- a free-standing (110) film of 8 cation layers cut from tetragonal (P42/nmc) ZrO2, indexed on a 3.6 × 3.6 × 5.2 Å cell, with 2 × (O replaced by 2 F) on each face per 26 Å² cell: r2SCAN+rVV10 (remark: not checked against measurements; it may have no barrier to the lower form; only metastable) spacing between cation layers 1 and 2 (counted from the surface, mean of both faces) 2.742 Å, spacing between cation layers 2 and 3 (counted from the surface, mean of both faces) 2.490 Å, spacing between cation layers 3 and 4 (counted from the surface, mean of both faces) 2.555 Å, spacing between cation layers 4 and 5 (counted from the surface, mean of both faces) 2.542 Å